First-principles data

When monoclinic ordered Mg0.25Cd0.75Se0.25S0.25Te0.5 (No. 8) is calculated with LDA (remark: doubtful: it includes the strain energy of another functional's geometry), the alloy formation enthalpy from the Cm parent compounds MgCd3S2Te2 and MgCd3Se2Te2 is -1.385 meV/atom.